Hg<sub>2</sub>SrZnO<sub>4</sub> (P2/m, no. 10); vdW-DF2 (remark: doubtful: it includes the strain energy of another functional's geometry); energy of mixing from HgZnO2 and HgSrO2 in the R-3m structure: 59.08 meV/atom